Computed values

With PBE, we obtain for CdMnSe2 in No. 166 (uniaxial strain ε = -0.75% along [0001]) a net magnetic moment μ of 0.00 μB per atom.